* Li$_{2}$Al$_{2}$SiO$_{6}$ (C222): derived from AFQMC on cohesion (with the RPA's size correction) correlation component E$_{coh}$^corr of the cohesive energy 1.65 eV/atom
* MoBr$_{2}$Cl$_{2}$ (P2/c): HSE06 hybrid DFT calculated bandgap 1.05 eV
* Ni$_{5}$O$_{8}$ (R$\bar{3}$m): r2SCAN+U average volume per atom 10.2 A^3/atom
* double perovskite Ca$_{2}$ScNbO$_{6}$: G0W0@r2SCAN (with r2SCAN's spin-orbit coupling added) calculated lowest direct G₀W₀ quasiparticle gap including SOC 5.42 eV, calculated difference between the direct and fundamental band gaps (G0W0+SOC) 0.00 eV
* Cs$_{2}$SiO$_{2}$S(001) surface (C2/m): r2SCAN+rVV10 surface energy γ 0.31 J/m²
* Fe$_{7}$Co$_{2}$ (P$\bar{3}$m1): r2SCAN meta-GGA rigidity modulus 100 GPa, Young's modulus E 255 GPa
* CePtBi (F-43m): r2SCAN meta-GGA mass density 11.16 g/cm³, formation energy with respect to competing phases -85 meV atom⁻¹, cohesive energy per atom 5.10 eV/atom, DOS(E$_{F}$) 0.00 per eV per atom
* Rb$_{2}$Sr(CO$_{3}$)$_{2}$ (R$\bar{3}$m): r2SCAN meta-GGA B$_{0}$ 43 GPa
* NdRuBr(001) surface (C2/m): r2SCAN+rVV10 surface energy γ 0.11 J/m²
* NbAg2 (P6/mmm), (10-11) surface: r2SCAN meta-GGA surface energy γ 1.55 J/m²
* molybdenum iron boride (P4/mbm): r2SCAN meta-GGA heat of formation -0.45 eV/atom
* Sr$_{16}$V$_{12}$O$_{39}$ (P1): r2SCAN+U B$_{0}$ 147 GPa
* calcium phosphide(0001) surface (P$\bar{3}$m1): r2SCAN meta-GGA surface energy γ 0.55 J/m²
* K$_{2}$CeTe$_{3}$O$_{12}$ (R$\bar{3}$m): r2SCAN meta-GGA heat of formation -1.69 eV/atom
* InAlBi$_{2}$ (I$\bar{4}$2d): r2SCAN+rVV10 energy of the α-NaFeO$_{2}$-type polymorph relative to this structure 110 meV atom⁻¹
* Gd2Co7-type Y$_{2}$Ni$_{7}$: r2SCAN meta-GGA rigidity modulus 64 GPa, Young's modulus E 169 GPa